DFT results

GeAs₂O₅ (space group P2₁); r²SCAN; density 3.73 g/cm³; cohesive energy 4.39 eV/atom
Y₃Co (space group Pnma), Hᵢ; r²SCAN; binding energy of one added H atom 1.09 eV; volume that one added H atom takes up 5.9 Å³; change of the cell's net moment with one H atom added 0.20 μB
AgCuReCl₆ (space group P2₁); r2SCAN+rVV10; volume 22.5 Å³ per atom
BiSc3(BO3)4 (space group C2/c), (11-1) surface; r²SCAN; ionization potential 6.66 eV
YZr₂Mo₄Ge₂Si₂ (space group Immm); r²SCAN; net magnetic moment 0.00 μB per atom
Cu31O16 (space group R-3m); r²SCAN; bulk modulus 100 GPa
NaSr₆Ni₈Ir₂Zn₃Si₂ (space group P3̄m1); r2SCAN+rVV10; net magnetic moment 0.00 μB per atom
CsAuTeS₂ (space group C2/m); r2SCAN+rVV10; density 5.60 g/cm³; energy above competing phases 18 meV/atom; cohesive energy 3.22 eV/atom